DFT results

When KGaBiSb2As [Pnma] is calculated with r2SCAN+rVV10, the bulk elastic modulus is 29 GPa.